DFT results

According to optB88-vdW//rev-vdW-DF2, the reaction MoO2F2* → MoO2F* + F* on Mo(110) precovered with 10.7 H per nm² (1.12 nm² cell) (remark: the same calculation in rev-vdW-DF2 missed its lab check on clean surfaces' barriers) has an activation barrier relative to the adsorbed reactant of 0.40 eV, a saddle-point energy with respect to the gaseous reactant of -3.15 eV and a transition-state energy relative to that on the clean surface, both referenced to the gas phase of 0.51 eV. At the r²SCAN+rVV10//rev-vdW-DF2 level, the reaction Ru(CH2CHCHCH2)(PhEt)* → Ru(CH2CHCHCH)(PhEt)* + H* on Ru(0001) precovered with 7.5 H per nm² (1.59 nm² cell, PhEt: ethylbenzene) (remark: the same calculation in rev-vdW-DF2 missed its lab check on clean surfaces' barriers; the barrier may be far too high, as the path may not begin at the reactant's lowest pose) shows an activation barrier relative to the adsorbed reactant of 0.82 eV, a saddle-point energy with respect to the gaseous reactant of -2.80 eV and a transition-state energy relative to that on the clean surface, both referenced to the gas phase of 0.68 eV. According to RPBE//rev-vdW-DF2, the reaction cyclo[C(CH3)(O)CHCHCHCH]* → (MeCp)* + O* on Rh(211) has an activation barrier relative to the adsorbed reactant of 0.57 eV.